{"formula": "SrFeB", "sg": "P4/nmm", "case": "(100)-oriented surface, film thickness 3.7 Å", "xc": "PET-OMat-S (machine-learned potential)", "γ_surf [J m⁻²]": 1.17}
{"formula": "Rb2In3", "sg": "I4/mmm", "xc": "MACE-MPA-0 (machine-learned potential)", "formation energy per atom [eV atom⁻¹]": -0.14}
{"formula": "delafossite copper indium oxide", "sg": "R-3m", "case": "niobium incorporated on the indium sublattice (NbIn), 1/7 substitution", "xc": "DFT (r2SCAN)", "remark": "doubtful: the moment doesn't fit the electron count, so bands are partly filled on this k-mesh", "net spin magnetic moment per cell [Bohr magnetons]": 0.888, "largest local spin magnetic moment μ_spin [Bohr magnetons]": 0.728}
{"formula": "CaRhAl11", "sg": "P-1", "case": "neutral carbon in an interstitial position (C_i), supercell size: 26 atoms, reference: pure elements", "xc": "DFT (r2SCAN)", "defect formation energy [eV]": 0.17}
{"formula": "pyrite-type iron ditelluride", "sg": "Pa-3", "case": "(001)-oriented surface, film thickness 15.4 Å", "xc": "hybrid DFT (HSE06)", "remark": "doubtful: this k-mesh is coarse for a metal", "ionization energy [eV]": 5.63}
{"formula": "CsK11Ga12H12", "sg": "P1", "case": "far pair", "xc": "DFT (r2SCAN)", "shortest Cs···Cs pair distance d_min [Å]": 4.690}
{"formula": "Nb2VMo", "sg": "Fm-3m", "case": "(110)-oriented surface, film thickness 4.5 Å", "xc": "hybrid DFT (HSE06)", "density of states within about 0.2 eV of the Fermi energy [states/eV per atom]": 1.272}
{"formula": "Mg2In9Ga", "sg": "P4/mmm", "case": "Cd substituting for Mg, 1 in 4", "xc": "hybrid DFT (HSE06)", "substitutional energy [eV]": 0.33}
{"formula": "Si5CGe4", "sg": "Cm", "xc": "PET-MAD-S 1.6 (machine-learned potential)", "remark": "without LO-TO splitting", "highest Γ-point phonon frequency [cm-1]": 613}
{"formula": "DyTl3", "sg": "Pm-3m", "case": "Cd substituting for Tl, 1 in 24", "xc": "DFT (PBEsol)", "net spin magnetic moment per cell [Bohr magnetons]": 36.83, "largest local spin magnetic moment μ_spin [Bohr magnetons]": 4.622}
{"formula": "Ti4CuGa5", "sg": "P4/m", "case": "(110)-oriented surface, film thickness 17.5 Å", "xc": "DFT (PBEsol)", "electron work function [eV]": 3.73}
{"formula": "cubic titanium carbide", "case": "rhodium incorporated on the titanium sublattice (RhTi), 1/16 substitution", "xc": "DFT (PBEsol)", "density of states within about 0.4 eV of the Fermi energy [states/eV per atom]": 0.245}
{"formula": "ZrAu", "sg": "P4/nmm", "case": "(101)-oriented surface, film thickness 12.2 Å", "xc": "hybrid DFT (HSE06)", "remark": "doubtful: it includes the strain energy of another functional's geometry", "γ_surf [J m⁻²]": 1.99}
{"formula": "monoclinic germanium dioxide", "case": "(001)-oriented surface, film thickness 9.6 Å", "xc": "HISS", "calculated VBM–CBM gap [eV]": 5.08, "measured": "bulk GeO2 (rutile, P42/mnm): band gap = 4.68 eV"}
{"formula": "Zr2MoRh", "sg": "Fm-3m", "case": "neutral molybdenum on the zirconium site (MoZr), cell size N_atoms = 32", "xc": "DFT (r2SCAN)", "remark": "doubtful", "density of states within about 0.4 eV of the Fermi energy [states/eV per atom]": 0.649}
{"formula": "Ti4VAl2C3", "sg": "R3m", "case": "silicon incorporated on the carbon sublattice (Si_C) (site 2 of 3), 1/12 substitution", "xc": "HISS", "density of states within about 0.4 eV of the Fermi energy [states/eV per atom]": 0.306}
{"formula": "MnGe2", "sg": "I4/mcm", "case": "(101)-oriented surface, film thickness 13.2 Å", "xc": "MS0", "magnetization M [Bohr magnetons per atom]": 0.82}
{"formula": "Mg2Pd3Cu3", "sg": "Pmmm", "case": "neutral copper on the magnesium site (CuMg), cell size N_atoms = 32", "xc": "HISS", "density of states within about 0.4 eV of the Fermi energy [states/eV per atom]": 0.184}
{"formula": "AgIn3Sb2Te2", "sg": "P-4m2", "case": "Cd substituting for In (next to 2 Sb and 2 Te), 1 in 12", "xc": "r²SCAN+SOC", "substitutional energy [eV]": 0.34}
{"formula": "ZrFe4P2", "sg": "P42/mnm", "xc": "PBEsol+DMFT", "max. long-lived d moment (PM state) [Bohr magnetons]": 0.903, "largest instantaneous d-electron local moment [Bohr magnetons]": 1.959}
{"formula": "Cs2HfBrCl4I", "sg": "I4mm", "xc": "vdW-DF-cx", "hole effective mass (harmonic mean over directions) [m₀]": 0.956, "energy relative to the composition-weighted average of Cs2HfBr5I and Cs2HfCl5I in their I4mm forms [meV per atom]": -0.937}
{"formula": "baddeleyite titanium dioxide", "case": "iron incorporated on the titanium sublattice (FeTi), 1/16 substitution", "xc": "DFT (PBEsol)", "substitutional energy [eV]": 6.72}
{"formula": "La3Pt4", "sg": "R-3", "case": "yttrium incorporated on the lanthanum sublattice (YLa), 1/12 substitution", "xc": "DFT (r2SCAN)", "substitutional energy [eV]": -0.07}
{"formula": "w-boron nitride", "sg": "P63mc", "case": "selenium incorporated on the boron sublattice (SeB), 1/24 substitution", "xc": "MACE-MPA-0 (machine-learned potential)", "substitutional energy [eV]": 10.16}